Computed values

PBEsol run on La3YO6 (Pm), -1.5% biaxial strain in the (001) plane, other dimensions held finished: elastic strain energy = 6.306 meV/atom, mean in-plane stress σ∥ (positive = tensile) = -4.240 GPa
LDA run on CoPt₇Ni₆ (C2/m), +1.5% uniaxial strain along [001] finished: electronic density of states near the Fermi level (within about 0.4 eV) = 1.520 states/eV per atom, spin polarisation of the electronic states near the Fermi level = -25.43 %, maximum site-projected spin moment = 1.771 Bohr magnetons, elastic strain energy = 1.948 meV/atom, axial stress under uniaxial loading (tensile positive) = 3.323 GPa
PBE run on B₄NP₃ (R3m) finished: mean atomic volume = 10.4 Å³ per atom
HSE06@PBE run on ordered In₀.₅Al₀.₅Sb (Cm) finished: theoretical minimum vertical band gap = 1.126 eV
PBE+D3(BJ) run on Bi₂Sb₄Se₂Te₇ (C2/m), +2.4% uniaxial strain along [010] finished: lattice parameter along the a axis = 21.95 Å, b = 4.345 Å, c-axis length = 10.04 Å, ρ_calc = 6.972 g/cc, mean nearest-neighbor separation = 3.008 Å, shortest Sb–X distance (X in the first shell) = 2.966 Å
PBE+D3(BJ) run on SnSeTe (P3m1), at 2 GPa finished: density of states at the Fermi level = 0.488 states/eV per atom, mean magnitude of the group velocity on the Fermi surface = 6.967 10⁵ m/s
PBEsol run on Y₅GaN₆ (P6̄m2) finished: hole effective mass (harmonic mean over directions) = 0.305 m0, Voigt–Reuss–Hill shear modulus = 43.45 GPa, Hill-averaged Young's modulus = 117.9 GPa, Hill-averaged Poisson ratio = 0.357
PET-MAD-S 1.6 (machine-learned potential) run on YScAlN₃ (P3m1) finished: single-crystal elastic constant C44 = 129.1 GPa, Hill-averaged Poisson ratio = 0.235, polycrystalline longitudinal sound velocity = 8.426 km/s, transverse sound velocity vt of the polycrystalline aggregate = 4.957 km/s, Debye temperature (elastic) = 727.5 K
r2SCAN run on W₂MoN₃ (P6̄m2) finished: electronic density of states near the Fermi level (within about 0.2 eV) = 0.531 states/eV per atom, Voigt–Reuss–Hill shear modulus = 156.7 GPa, Hill-averaged Young's modulus = 412.4 GPa, single-crystal elastic constant C11 = 665.3 GPa, single-crystal elastic constant C12 = 191.6 GPa, single-crystal elastic constant C13 = 244.5 GPa
r2SCAN run on Al₂NP (Ima2) finished: mean atomic volume = 15.0 Å³ per atom
PBE run on InAl₂PAs₂ (I4̄m2) finished: me* = 0.10 m0
r2SCAN run on ordered Ta₀.₅Nb₀.₅P (P3m1) (remark: doubtful) finished: electronic density of states near the Fermi level (within about 0.2 eV) = 0.423 states/eV per atom